Simulation summary

Q: What does r2SCAN give for a Zn atom (bonded to 4 O; 3.81 Å from the defect) at interstitial H (charge -1; as H on metal; nearest metals Zn at 1.7 Å, Ga at 1.9 Å, Zn at 2.4 Å, Ga at 2.5 Å and In at 3.4 Å) in a-InGaZnO (In:Ga:Zn = 1:2:1) (remark: such values missed their lab check; a learned potential made the glass; usually not the lowest form at this charge)?
A: The C_Q(⁶⁷Zn) is 34.4 MHz and the EFG asymmetry parameter η is 0.32.

Task: estimate the HISS + transition-state theory with r2SCAN prefactors result for interstitial H in amorphous In-Ga-Zn-O with an In:Ga:Zn atomic ratio of 2:2:1 (simulation cell of 168 atoms, sample ID 2) (remark: a learned potential made the glass; the activation energy is too high, to judge by measurements).
Answer: log10 diffusion coefficient (cm²/s) of the defect with charge +1 at T = 100 °C -23.4, log10 diffusion coefficient (cm²/s) of the defect with charge +1 at T = 200 °C -18.5 and log10 diffusion coefficient (cm²/s) of the defect with charge +1 at T = 300 °C -15.3

Task: estimate the LDA on r2SCAN+rVV10 geometries result for a substrate-free ZrO₂ film 6 cation layers thick, cut parallel to the (1̄11) plane of the monoclinic P21/c crystal (with 2 H2O taken up on each face, doped with 1 Ti for Zr per 44 Å² cell, dopants in the second cation layer) (remark: not checked against measurements).
Answer: solution energy relative to rutile TiO₂ and monoclinic ZrO₂ 0.371 eV per Ti

Task: estimate the RPBE//rev-vdW-DF2 result for AlH(CH3) adsorbed on Al-terminated RuAl(100) precovered with 1.9 chd per nm² (1.61 nm² cell, chd: 1,3-cyclohexadiene) (remark: the same calculation in rev-vdW-DF2 missed its lab check on clean surfaces; the clean surface's cell may differ in width).
Answer: weakening of adsorption relative to the clean surface (positive if weaker) 0.00 eV

Q: What does ωB97M-V//ωB97X-D3(BJ) give for the gas-phase protolysis RhF6 + CH3OH → Rh(CH3O)F5 + HF (remark: this method missed its lab check on transition metals' reaction enthalpies; spin-contaminated; a ground state's spin is unsure)?
A: The Δ_rH(298 K) is -141.9 kJ mol⁻¹, the free enthalpy of reaction Δ_rG at 100 °C and 1 bar is -144.0 kJ mol⁻¹, the free enthalpy of reaction Δ_rG at 200 °C and 1 bar is -144.7 kJ mol⁻¹, the free enthalpy of reaction Δ_rG at 300 °C and 1 bar is -145.8 kJ mol⁻¹ and the free enthalpy of reaction Δ_rG at 400 °C and 1 bar is -146.9 kJ mol⁻¹.

Q: What does PBE0-D3(BJ)//ωB97X-D3(BJ) give for the product complex of the gas-phase protolysis Hf(N(CH3)2)4 + CH3CH(CH3)OH → Hf(CH3CH(CH3)O)(N(CH3)2)3 + HN(CH3)2 (singlet) (remark: not checked against measurements)?
A: The 298 K enthalpy referenced to the isolated reactants is -135.2 kJ mol⁻¹.

Task: estimate the HSE06-D3(BJ)//r2SCAN+rVV10 result for the etch step (*N)3SiF + HCl(g) → (*N)2SiClF + *NH (HCl breaking the Si-N back bond) on amorphous Si₃N₄ slab bearing 4.3 NH₂ and 4.3 NH per square nanometer of surface (at the Si atom initially bonded to one F (1.61 Å) and three N (1.74, 1.74, 1.75 Å), 1.74 Å bond cleaved, 1.16 nm² surface cell) (remark: r2SCAN+rVV10 missed its lab check on barriers; a higher saddle may lie on the way; its edge-sharing tetrahedra may be unusually reactive; one patch of a glass that a learned potential made; one site of one small amorphous model; the saddle covers only a later part of the step; the saddle covers only part of the step; the surface is metastable, as it has a lower form).
Answer: E_a (reverse) 1.75 eV

Q: What does r2SCAN on HSE06 geometries give for a Mo_{Al} center in wurtzite aluminium nitride (charge 0, spin 1/2, about Cs symmetry, nucleus: Al with 4 N at 1.87 to 1.89 Å, 3.19 Å from the atom with the most spin, mean of 2 alike) (remark: the ground state is unsure; the isotropic part lacks core polarization)?
A: The a_iso(²⁷Al) is 11.4 MHz and the ²⁷Al dipolar hyperfine coupling b (A_∥ = a_iso + 2b) is 0.87 MHz.